DFT results

crystal & space group & theory & resistivity × MFP, worst axis [×10⁻¹⁶ Ω m²] \\
\hline
Mg4AuIn3 & P4/mmm & DFT-r2SCAN & 10.8 \\